DFT results

| compound | space group | functional | remark | formation enthalpy [eV/atom] |
|---|---|---|---|---|
| Co4HfNbSi4 | Cmmm | r²SCAN+rVV10 | - | -0.61 |
| TiCrC$_2$ | R3m | SevenNet-0 (machine-learned potential) | - | -0.34 |
| WRuAg$_2$ | Ama2 | GGA-PBEsol | - | 0.52 |
| TaCu$_2$Al | Fm$\bar{3}$m | optB88-vdW | - | 0.00 |
| MnCoNi$_2$Te$_8$ | C2/m | PET-OMat-S (machine-learned potential) | not the ground state; doubtful: it includes the strain energy of another functional's geometry | -0.21 |
| TaNi$_2$Si$_3$ | P$\bar{4}$m2 | HSE | - | -0.33 |
| Ca$_3$CuSn$_2$ | P4/mmm | HSE | - | -0.44 |
| RbLiMgO$_2$ | C2/m | SCAN+rVV10 | doubtful: it includes the strain energy of another functional's geometry | -2.22 |
| KSrHf$_2$O$_6$ | P4/mmm | GGA-PBEsol | - | -2.96 |
| aluminum niobate (AlNbO$_4$) | F$\bar{4}$3m | MACE-MPA-0 (machine-learned potential) | - | -2.91 |
| ordered HgS$_{0.75}$Se$_{0.125}$Te$_{0.125}$ | R3m | DFT-LDA | doubtful: it includes the strain energy of another functional's geometry | -0.22 |
| ReNbB$_2$ | Amm2 | AM05 | - | -0.55 |
| Ta2SiGe | Amm2 | GGA-PBEsol | - | -0.26 |
| LaSn$_2$Sb | P4/mmm | vdW-DF-C09 | doubtful: it includes the strain energy of another functional's geometry | -0.63 |
| Zr$_2$RuSi$_2$ | Immm | HSE | - | -1.03 |
| ordered Rb$_{0.5}$Na$_{0.5}$InSi | P4mm | PET-OMat-S (machine-learned potential) | - | 0.06 |
| Nb$_4$InC$_2$Se | P$\bar{6}$m2 | r²SCAN-L | - | -0.61 |
| PbGe$_3$Si$_2$N$_8$ | R$\bar{3}$m | RPA@r²SCAN | - | 0.04 |
| Hg$_4$Zn$_2$SeTe$_5$ | Cm | DFT-LDA | doubtful: it includes the strain energy of another functional's geometry | -0.13 |
| Ta$_2$VMo | Fm$\bar{3}$m | RPA@r²SCAN | - | -0.08 |
| LiFeF$_4$ | I$\bar{4}$ | GGA-PBEsol | - | -2.33 |
| Si$_5$Sn | P3m1 | BLYP | doubtful: it includes the strain energy of another functional's geometry | 0.14 |
| BeCd$_2$Zn$_5$S$_8$ | R3m | GGA-PBEsol | - | -0.77 |
| InAlO3 | P21/m | optB88-vdW | - | -2.56 |